Simulation summary

| Compound | Space group | Theory | Remark | Mean electron effective mass [m_e] |
|---|---|---|---|---|
| Mg3HgS4 | P-43m | vdW-DF-cx | - | 0.21 |
| Be₂Cd₂SeS₃ | Pm | r²SCAN | - | 0.26 |
| K₂H₂Te | C2/c | r2SCAN+SOC | doubtful | 0.50 |
| Mg₂CdS₂Se | Cmc2₁ | PBEsol | - | 0.21 |
| Pb₄Sn₂S₂Te₃Se | C2 | r²SCAN | doubtful | 0.16 |
| K₂RuZnC₆N₆ | Fm3̄m | r²SCAN | - | 0.66 |
| Y₂InAlS₆ | R3 | LDA | doubtful | 1.32 |
| Mg₃Cd₃Se₂Te₄ | P3m1 | LDA | - | 0.11 |